Computed values

Compound & Method & Remark & Result \\
\hline
gas-phase reaction [Ta(OMe)5]2 → 2 Ta(OMe)5 & r2SCAN-D4//PBE0-D3(BJ) & not checked against measurements & dissociation enthalpy at 298 K 144.1 kJ mol⁻¹ \\
gas-phase reaction [ZnHMe]2 → 2 ZnHMe & r2SCAN-D4//PBE0-D3(BJ) & not checked against measurements & dissociation enthalpy at 298 K 44.5 kJ mol⁻¹ \\
gas-phase reaction [Zn(SiH3)2]2 → 2 Zn(SiH3)2 & PBE0-D3(BJ) & not checked against measurements & dissociation enthalpy at 298 K 36.9 kJ mol⁻¹; entropy of reaction at 298 K and 1 bar 128 J/(mol K) \\
gas-phase reaction [AlMe2F]2 → 2 AlMe2F & PBE0-D3(BJ) & - & dissociation enthalpy at 298 K 180.6 kJ mol⁻¹; entropy of reaction at 298 K and 1 bar 215 J/(mol K) \\
gas-phase reaction [Ca(OtBu)2]2 → 2 Ca(OtBu)2 & ωB97M-V//PBE0-D3(BJ) & not checked against measurements & dissociation enthalpy at 298 K 260.8 kJ mol⁻¹; ΔrG (298 K, 1 bar) 189 kJ mol⁻¹; ΔrG (500 K, 1 bar) 139 kJ mol⁻¹; ΔrG (700 K, 1 bar) 89 kJ mol⁻¹ \\
gas-phase reaction [ZnMeEt]2 → 2 ZnMeEt & r2SCAN-D4//PBE0-D3(BJ) & not checked against measurements; the dimer is a loose pair & dissociation enthalpy at 298 K 23.8 kJ mol⁻¹ \\
the gas-phase reaction [ZnI2]2 → 2 ZnI2 & CCSD(T)//PBE0-D3(BJ) & not checked against measurements & dissociation enthalpy at 298 K 79.1 kJ mol⁻¹ \\
gas-phase reaction Sc2(N(CH3)2)6 → 2 Sc(N(CH3)2)3 & ωB97M-V//PBE0-D3(BJ) & not checked against measurements & enthalpy of dissociation at 298 K 254.1 kJ mol⁻¹ \\
gas-phase reaction [ZrEt4]2 → 2 ZrEt4 & PBE0-D3(BJ) & not checked against measurements & dissociation enthalpy at 298 K 62.0 kJ mol⁻¹; entropy of reaction at 298 K and 1 bar 298 J/(mol K) \\
gas-phase reaction [La(NH2)3]2 → 2 La(NH2)3 & ωB97M-V//PBE0-D3(BJ) & not checked against measurements & dissociation enthalpy at 298 K 235.9 kJ mol⁻¹; ΔrG (298 K, 1 bar) 179 kJ mol⁻¹; ΔrG (500 K, 1 bar) 139 kJ mol⁻¹; ΔrG (700 K, 1 bar) 101 kJ mol⁻¹ \\
gas-phase reaction [Li(NEtMe)]2 → 2 Li(NEtMe) & PBE0-D3(BJ) & not checked against measurements & dissociation enthalpy at 298 K 229.8 kJ mol⁻¹; entropy of reaction at 298 K and 1 bar 183 J/(mol K) \\
gas-phase reaction [AlCl2(OAc)]2 → 2 AlCl2(OAc) & r2SCAN-D4//PBE0-D3(BJ) & not checked against measurements & dissociation enthalpy at 298 K 150.5 kJ mol⁻¹ \\
gas-phase reaction Ru2O2F8 → 2 RuOF4 & optB88-vdW//PBE0-D3(BJ) & not checked against measurements & enthalpy of dissociation at 298 K 16.0 kJ mol⁻¹ \\
gas-phase reaction [Pb(OtBu)2]2 → 2 Pb(OtBu)2 & ωB97M-V//PBE0-D3(BJ) & not checked against measurements & dissociation enthalpy at 298 K 186.7 kJ mol⁻¹; ΔrG (298 K, 1 bar) 123 kJ mol⁻¹; ΔrG (500 K, 1 bar) 77 kJ mol⁻¹; ΔrG (700 K, 1 bar) 33 kJ mol⁻¹ \\
gas-phase reaction [BaF2]2 → 2 BaF2 & PBE0-D3(BJ) & not checked against measurements & dissociation enthalpy at 298 K 216.6 kJ mol⁻¹; entropy of reaction at 298 K and 1 bar 171 J/(mol K) \\
gas-phase reaction Al2(CH3)6 → 2 Al(CH3)3 & r2SCAN+rVV10//PBE0-D3(BJ) & not checked against measurements & enthalpy of dissociation at 298 K 100.4 kJ mol⁻¹ \\
gas-phase reaction [ZrI4]2 → 2 ZrI4 & r2SCAN-D4//PBE0-D3(BJ) & not checked against measurements & dissociation enthalpy at 298 K 14.1 kJ mol⁻¹ \\
the gas-phase reaction [ScH3]2 → 2 ScH3 & PBE0-D3(BJ) & not checked against measurements & dissociation enthalpy at 298 K 270.3 kJ mol⁻¹; entropy of reaction at 298 K and 1 bar 184 J/(mol K) \\
gas-phase reaction [InMe3]2 → 2 InMe3 & r2SCAN-D4//PBE0-D3(BJ) & - & dissociation enthalpy at 298 K 39.8 kJ mol⁻¹ \\
the gas-phase reaction W2O2F8 → 2 WOF4 & RPBE//PBE0-D3(BJ) & not checked against measurements & enthalpy of dissociation at 298 K -5.7 kJ mol⁻¹ \\
gas-phase reaction [La(NHtBu)3]2 → 2 La(NHtBu)3 & ωB97M(2)//PBE0-D3(BJ) & not checked against measurements & dissociation enthalpy at 298 K 220.7 kJ mol⁻¹ \\
the gas-phase reaction [BCl2(OiPr)]2 → 2 BCl2(OiPr) & ωB97M(2)//PBE0-D3(BJ) & not checked against measurements & dissociation enthalpy at 298 K 42.4 kJ mol⁻¹ \\
the gas-phase reaction [Zn(nPr)2]2 → 2 Zn(nPr)2 & r2SCAN-D4//PBE0-D3(BJ) & not checked against measurements; the dimer is a loose pair & dissociation enthalpy at 298 K 28.9 kJ mol⁻¹ \\
gas-phase reaction Hf2Cl8 → 2 HfCl4 & r2SCAN+rVV10//PBE0-D3(BJ) & not checked against measurements & enthalpy of dissociation at 298 K 33.9 kJ mol⁻¹ \\
gas-phase reaction [La(OMe)3]2 → 2 La(OMe)3 & CCSD(T)//PBE0-D3(BJ) & not checked against measurements & dissociation enthalpy at 298 K 220.1 kJ mol⁻¹ \\
the gas-phase reaction [Sr(NH2)2]2 → 2 Sr(NH2)2 & CCSD(T)//PBE0-D3(BJ) & not checked against measurements & dissociation enthalpy at 298 K 303.8 kJ mol⁻¹ \\
gas-phase reaction [AlH2(NEtMe)]2 → 2 AlH2(NEtMe) & ωB97M(2)//PBE0-D3(BJ) & not checked against measurements & dissociation enthalpy at 298 K 229.8 kJ mol⁻¹ \\
gas-phase reaction [B(OH)3]2 → 2 B(OH)3 & ωB97M-V//PBE0-D3(BJ) & not checked against measurements; the dimer is a loose pair & dissociation enthalpy at 298 K 40.0 kJ mol⁻¹; ΔrG (298 K, 1 bar) -3 kJ mol⁻¹; ΔrG (500 K, 1 bar) -35 kJ mol⁻¹; ΔrG (700 K, 1 bar) -66 kJ mol⁻¹ \\
gas-phase reaction [InMe2Et]2 → 2 InMe2Et & PBE0-D3(BJ) & - & dissociation enthalpy at 298 K 39.5 kJ mol⁻¹; entropy of reaction at 298 K and 1 bar 231 J/(mol K) \\
gas-phase reaction [AlCl2Br]2 → 2 AlCl2Br & PBE0-D3(BJ) & - & dissociation enthalpy at 298 K 132.0 kJ mol⁻¹; entropy of reaction at 298 K and 1 bar 185 J/(mol K) \\
the gas-phase reaction [ZnH(OH)]2 → 2 ZnH(OH) & ωB97M-V//PBE0-D3(BJ) & not checked against measurements & dissociation enthalpy at 298 K 153.3 kJ mol⁻¹; ΔrG (298 K, 1 bar) 106 kJ mol⁻¹; ΔrG (500 K, 1 bar) 74 kJ mol⁻¹; ΔrG (700 K, 1 bar) 44 kJ mol⁻¹ \\
gas-phase reaction [In(NH2)]2 → 2 In(NH2) & ωB97M(2)//PBE0-D3(BJ) & not checked against measurements & dissociation enthalpy at 298 K 118.7 kJ mol⁻¹ \\